Computed values

When an N atom (in FN; bonded to F, and to Si and Ge of the surface) of reacted NF3 (split into FN (on Ge and Si), F (on Si) and F (on Ge)) on Cl/Si0.5Ge0.5(100)-(2×1) with two Cl per dimer, one on each atom (coverage 0.82 per nm²) is calculated with r2SCAN ΔSCF on r2SCAN+rVV10 geometries (remark: not checked against measurements; one random arrangement of the alloy; other products may be lower), the N 1s CLS in the initial-state approximation, relative to N bonded to 3 F in an isolated NF3 molecule is -5.31 eV.